Simulation summary

formula; space group; method; net spin moment [μ_B/atom]
Tl3BiSe4; I-43m; r²SCAN+rVV10; 0.00
BaHgSn; P63mc; r²SCAN+rVV10; 0.00